Computed values

Formula  Space group  Case  Theory  Result
AuCuSn2  P-3m1  +3% biaxial strain in the (0001) plane, other dimensions held  DFT-PBEsol  mean nearest-neighbour (NN) spacing 2.695 Å; shortest Au–neighbor distance in the first coordination shell 2.608 Å; first-shell Au bond distance (max.) 2.893 Å
Ti-Ag-Al compound TiAgAl2  R3m  cell parameters taken from TiCuAl2  DFT-PBE  mean nearest-neighbour (NN) spacing 2.727 Å; average of the 12 shortest interatomic distances from the Ag site 2.801 Å
zinc-blende hafnium carbide  -  +3% strain along [001], no Poisson relaxation  DFT-PBEsol  mean nearest-neighbour (NN) spacing 2.193 Å; shortest C–neighbor distance in the first coordination shell 2.193 Å; first-shell C bond distance (max.) 2.193 Å
V2AlO4 (vanadium aluminum oxide)  Fd-3m  +2.25% shear deformation between [110] and [001]  DFT (LDA)  mean nearest-neighbour (NN) spacing 1.815 Å; shortest V–neighbor distance in the first coordination shell 2.010 Å; first-shell V bond distance (max.) 2.018 Å
PdNiGeSi  Pm  +4.5% biaxial strain parallel to (001), zero out-of-plane strain  DFT-PBE  mean nearest-neighbour (NN) spacing 2.433 Å; shortest Ge–neighbor distance in the first coordination shell 2.501 Å; first-shell Ge bond distance (max.) 3.006 Å
PbGe (lead germanide)  I-4m2  cell parameters taken from SnGe  DFT-PBEsol  mean nearest-neighbour (NN) spacing 2.823 Å; average of the 6 shortest interatomic distances from the Pb site 2.903 Å
Cs2InScH6 (cesium indium scandium hydride)  Fm-3m  cell parameters taken from Cs2InAlH6  DFT-PBEsol  mean nearest-neighbour (NN) spacing 2.236 Å; average of the 6 shortest interatomic distances from the Sc site 1.986 Å
Pt6STe5  Cm  +3.6% shear strain between [100] and [010]  DFT-PBEsol  mean nearest-neighbour (NN) spacing 2.505 Å; shortest S–neighbor distance in the first coordination shell 2.342 Å; first-shell S bond distance (max.) 2.344 Å
Yb3SnO (ytterbium tin oxide)  Pm-3m  cell parameters taken from Sr3SnO  DFT-PBEsol  mean nearest-neighbour (NN) spacing 2.760 Å; average of the 2 shortest interatomic distances from the Yb site 2.549 Å
MoSSe  P-6m2  +3% uniaxial strain along [11-20], other dimensions held  rev-vdW-DF2  mean nearest-neighbour (NN) spacing 2.473 Å; shortest S–neighbor distance in the first coordination shell 2.423 Å; first-shell S bond distance (max.) 2.445 Å
ZnBi  Pbca  +1.6% biaxial strain in the (001) plane, other dimensions held  DFT-PBEsol  mean nearest-neighbour (NN) spacing 2.706 Å; shortest Bi–neighbor distance in the first coordination shell 2.759 Å; first-shell Bi bond distance (max.) 3.025 Å
In4Se3S  P3m1  -  r2SCAN+D3(BJ)  mean nearest-neighbour (NN) spacing 2.614 Å; a 3.984 Å; cell length c 16.79 Å; average of the 4 shortest interatomic distances from the In site 2.657 Å